Within GGA-PBE, NbAs (#109) is found to have a softest optical mode frequency at q = 0 (negative if unstable) of 143.2 cm-1.

GeSi2O6 (#5) was studied in GGA-PBE, where its V/N equals 13.7 Å3/atom.

NiAs-type MnSe (P63/mmc) (+2% biaxial strain in the (0001) plane) was studied in r2SCAN meta-GGA, where its largest local magnetic moment (spin contribution) equals 4.360 μB, its ΔE vs. the undeformed cell equals 6.555 meV atom⁻¹ and its average of the two in-plane principal stresses (tension taken as positive) equals 2.623 GPa.

An ultrathin sheet of HfTaTe4 (+1% biaxial strain in its plane) was studied in DFT-LDA, where its density of states within about 0.2 eV of the Fermi energy equals 0.511 states/eV per atom.

Ga4TeSe2S (#160) (-0.75% uniaxial strain along [11-20]) was studied in PET-MAD-S 1.6+D3(BJ) (machine-learned potential), where its ΔE vs. the undeformed cell equals 0.348 meV atom⁻¹ and its axial stress under uniaxial loading (tensile positive) equals -0.631 GPa.

Within GGA-PBEsol, W2TiReS8 (#156) (+2% uniaxial strain along [11-20], other dimensions held) is found to have a net spin moment of 0.03 μB per atom.

Within r2SCAN+rVV10, a sheet of Nb2Mo2S5Se3 (+2% biaxial strain in its plane) is found to have a density of states within about 0.2 eV of the Fermi energy of 0.468 states/eV per atom.

Within rVV10, an ultrathin sheet of GeSb2Se2Te2 (remark: doubtful) is found to have an ionization energy of 4.55 eV.

Within GGA-PBE, Ru2Nb3N5 (R-3m) is found to have a density of states within about 0.2 eV of the Fermi energy of 0.325 states/eV per atom.

Li2NbBiO6 (#146) was studied in HSE06@PBE, where its calculated direct band gap equals 3.028 eV.

Within PET-OMat-S (machine-learned potential), In6PAs4Sb (#156) (+1.2% uniaxial strain along [0001]) is found to have a V/N of 30.4 Å3/atom.

Within LAK, TiHf2NbSi4 (#47) (+3.6% shear strain between [010] and [001]) is found to have a calculated band gap E_g of 0.00 eV.

Within GGA-PBE, PtFeNiAl (#216) is found to have a mass per unit volume of 10.50 g/cm^3, an avg. NN distance r_NN of 2.586 Å, a lattice constant a of 5.971 Å and a mean Pt-site bond distance (CN = 8) of 2.586 Å.

MgZn5O6 (#8) (-3% uniaxial strain along [100]) was studied in rigid-ion Morse (force field), where its V/N equals 11.6 Å3/atom.

TiVNbCo9 (#99) was studied in MACE-MPA-0 (machine-learned potential), where its elastic stiffness c44 equals 138.7 GPa.

Within PBE+U, MnCo3P4O16 (Pm) is found to have a lattice constant a of 4.861 Å, a lattice parameter b of 5.959 Å, a unit-cell edge length c of 9.706 Å and an angle β between the conventional lattice vectors a and c of 90.30 deg.

Au3Ag2In2Sn2 (Imm2) (-2.25% biaxial strain in the (100) plane) was studied in GGA-PBE, where its density of states within about 0.2 eV of the Fermi energy equals 0.363 states/eV per atom, its ΔE vs. the undeformed cell equals 6.281 meV atom⁻¹ and its average of the two in-plane principal stresses (tension taken as positive) equals -1.915 GPa.

An ultrathin sheet of TiSSe (-1.2% biaxial strain in its plane) was studied in GFN1-xTB (tight binding) (remark: doubtful: so small a gap may close between the k-points), where its calculated band gap E_g equals 0.08 eV.

Within revPBE, PdPtCo2O4 (#12) (+3% uniaxial strain along [001]) is found to have a density of states within about 0.2 eV of the Fermi energy of 0.191 states/eV per atom.

Within PET-MAD-S 1.6 (machine-learned potential), GaAlBP3 (P3m1) is found to have a V/N of 17.4 Å3/atom.

PtPb3Se3Te (#123) was studied in r2SCAN meta-GGA, where its V/N equals 27.3 Å3/atom.

Within optB88-vdW, Al3B5As8 (#25) is found to have a m_e* of 0.27 m_e.

ordered Sn0.25Ge0.375Si0.375 (#8) (+1.2% uniaxial strain along [100]) was studied in GGA-PBEsol, where its lattice constant a equals 27.16 Å, its lattice parameter b equals 4.092 Å, its unit-cell edge length c equals 7.096 Å, its mass per unit volume equals 4.566 g/cm^3, its avg. NN distance r_NN equals 2.448 Å and its shortest Sn–X distance (X in the first shell) equals 2.545 Å.

Within PET-OMAD-S (machine-learned potential), Pb4SnSe3Te2 (#8) is found to have an incompressibility of 45 GPa.

Within r2SCAN meta-GGA, klockmannite CuSe is found to have a lattice constant a of 3.987 Å, a unit-cell edge length c of 17.34 Å, a mass per unit volume of 5.947 g/cm^3, an avg. NN distance r_NN of 2.365 Å and a minimum pair distance r_min around Cu sites of 2.302 Å. Experimentally, it has a = 3.976, c = 17.243 Å (B18) and a density of 6.03 g/cm³ (α, klockmannite, directly measured density).

TiO2 (P42/mnm) (on the lattice of SnO2) was studied in PW91, where its calculated direct band gap equals 1.563 eV. In the lab, unstrained TiO2 (rutile, P42/mnm) shows a smallest direct gap of 3.2 eV.

ZrMoN2 (#123) was studied in DFT-LDA, where its V/N equals 10.6 Å3/atom.

Ca6As2Cl3Br3 (#99) was studied in PBE0 (remark: doubtful: it includes the strain energy of another functional's geometry), where its energy relative to the ordered P-4m2 structure equals 0.164 meV atom⁻¹.

Nb6RhPt (#123) was studied in GGA-PBE, where its density of states within about 0.2 eV of the Fermi energy equals 0.976 states/eV per atom.

ordered Zr0.75Ti0.25N (#166) (-3% biaxial strain in the (0001) plane) was studied in PET-OMat-S (machine-learned potential), where its V/N equals 11.1 Å3/atom.

diaboleite (H4Pb2CuO4Cl2) (+2% biaxial strain in the (001) plane) was studied in CHGNet 0.3.0 (machine-learned potential), where its ΔE vs. the undeformed cell equals 2.066 meV atom⁻¹ and its average of the two in-plane principal stresses (tension taken as positive) equals 1.017 GPa.

Within GGA-PBE, W3P (#121) (remark: doubtful: it includes the strain energy of another functional's geometry) is found to have a ΔE_f of -0.12 eV atom⁻¹.